layered hexagonal ZnO alloyed with Li and Y (8.33% and 8.33% of the cation sublattice, respectively), flat layers imposed, zero external stress, random alloy modelled by one Zn$_{40}$Li$_{4}$Y$_{4}$O$_{48}$ SQS
functional: HSE06 on r²SCAN+rVV10 geometries
remark: not checked against measurements
VBO vs. wurtzite phase, anion-site alignment: 0.11 eV
CBM offset from the wurtzite phase with alignment at the anions: 0.01 eV

Ca/Sn co-doped zinc-blende AlN (16.7% Ca and 16.7% Sn, as fractions of cation sites), zero external stress, random alloy modelled by one Al$_{32}$Ca$_{8}$Sn$_{8}$N$_{48}$ SQS
functional: HSE06 on r²SCAN+rVV10 geometries
remark: not checked against measurements
VBO vs. wurtzite phase, anion-site alignment: -0.19 eV
CBM offset from the wurtzite phase with alignment at the anions: 0.00 eV

Fe-doped rocksalt AlN with 4.17% of the cation sites substituted, zero external stress, random alloy modelled by one Al$_{46}$Fe$_{2}$N$_{48}$ SQS
functional: HSE06 on r²SCAN+rVV10 geometries
remark: not checked against measurements
VBO vs. wurtzite phase, anion-site alignment: 0.78 eV
CBM offset from the wurtzite phase with alignment at the anions: -0.44 eV